Computed values

- IrSiO4 (P21): DFT (r2SCAN) density 7.00 g/cm³, energy above competing phases 83 meV/atom, cohesive energy 5.76 eV/atom, states at Fermi level 0.26 per eV per atom
- As4Te4 (P21/c): r²SCAN+rVV10 volume 30 Å³ per atom
- Mn4TiN4 (P-43m): DFT (r2SCAN) volume 12 Å³ per atom
- ZnMo2O6 (P1): DFT (r2SCAN) bulk modulus 115 GPa
- Ag2Bi4Se7 (P-3m1): r²SCAN+D4 net magnetic moment 0.0 μB per atom
- HP-bismuth sesquioxide (P31c): hybrid DFT (HSE06) computed band gap 2.6 eV [experiment: Bi2O3 (phase not stated): band gap = 2.8 eV (n-type electrode)]
- Cu3HgMnAsO6 (C2): r²SCAN+U volume 13 Å³ per atom
- Ta5PtC4 (P63/mmc): DFT (PBEsol) volume 12 Å³ per atom
- Ba3Sn3Bi4 (Cm): DFT (r2SCAN) density 7.32 g/cm³, energy above competing phases 72 meV/atom, cohesive energy 3.12 eV/atom, states at Fermi level 0.35 per eV per atom
- SrRu2Si (Pnma): DFT (r2SCAN) volume 18 Å³ per atom
- Hg2Se (R-3m): r²SCAN with spin-orbit coupling inversion energy by r2SCAN (negative if inverted) 0.03 eV
- Y2Mg2O5 (P-1): DFT (r2SCAN) net magnetic moment 0.0 μB per atom
- Sc3NbFe4Co2Be2 (Cm), double counting: fixed, bands: pbesol, kelvin: 600: PBEsol+DMFT at 600 K with a fixed double counting, paramagnetic paramagnet's gap by DMFT 0.0 eV, mass enhancement by DMFT 2.15, electronic heat capacity coefficient γ by DMFT, per formula unit 125.6 mJ/(mol K²), paramagnet's largest lasting local moment along one axis by DMFT 1.01 μB, largest instantaneous local moment along one axis by DMFT 1.99 μB
- NaCrTe2 (P63mc): DFT (r2SCAN) spin polarisation of a current along its best direction 0.00 %, largest altermagnetic splitting 0.00 eV, mean altermagnetic splitting 0.000 eV, lead of the best altermagnetic order over the best other -0.5 meV per magnetic atom
- SrMo6Se6 (P-3): GW (G0W0@HSE06) computed band gap 0.4 eV
- ScPd4Ga3 (R3): DFT (r2SCAN) shear modulus 50 GPa, Young's modulus 134 GPa